{"compound": "In2(BF4)F", "space_group": "#8", "method": "r2SCAN+rVV10", "remark": "without LO-TO splitting", "highest phonon wavenumber at q = 0 (without LO–TO splitting) [cm-1]": 1085}
{"compound": "LAMOX (La2Mo2O9)", "space_group": "#1", "method": "r²SCAN", "remark": "without LO-TO splitting", "highest phonon wavenumber at q = 0 (without LO–TO splitting) [cm-1]": 951}
{"compound": "CuMnAsS4", "space_group": "#74", "method": "r²SCAN", "remark": "without LO-TO splitting", "highest phonon wavenumber at q = 0 (without LO–TO splitting) [cm-1]": 354}
{"compound": "SrGa2Se2S2", "space_group": "Cccm", "method": "r2SCAN+rVV10", "remark": "without LO-TO splitting", "highest phonon wavenumber at q = 0 (without LO–TO splitting) [cm-1]": 383}